Simulation summary

formula	symmetry	functional	result
RhIr2Al3	P4/mmm	r²SCAN	unscreened Drude ħω_p 4.29 eV; lowest of the three principal unscreened plasma energies 4.23 eV; position of the lowest plasmon resonance 21.32 eV; total solar absorptance of an opaque surface 49 %; visible light transmission (VLT) through a 10 nm film 33 %; spectral width of the hyperbolic regime 0.00 eV
tetragonal In₃AgMg₄	P4/mmm	r²SCAN	unscreened Drude ħω_p 8.22 eV; lowest of the three principal unscreened plasma energies 7.27 eV; position of the lowest plasmon resonance 11.13 eV; quasi-static Q_LSPR (−ε_1/ε_2) at 633 nm 2.3; total solar absorptance of an opaque surface 14 %; visible light transmission (VLT) through a 10 nm film 21 %
rhombohedral AlCu₂Ni₆Ca₃	R-3m	r²SCAN	unscreened Drude ħω_p 2.96 eV; lowest of the three principal unscreened plasma energies 2.69 eV; position of the lowest plasmon resonance 8.35 eV; quasi-static Q_LSPR (−ε_1/ε_2) at 633 nm 0.48; total solar absorptance of an opaque surface 38 %; visible light transmission (VLT) through a 10 nm film 28 %
DyAu2In	Fm-3m	r²SCAN	unscreened Drude ħω_p 6.44 eV; position of the lowest plasmon resonance 12.40 eV; quasi-static Q_LSPR (−ε_1/ε_2) at 633 nm 1.7; total solar absorptance of an opaque surface 27 %; visible light transmission (VLT) through a 10 nm film 37 %; mean imaginary part of the interband dielectric function from 800 to 2500 nm 40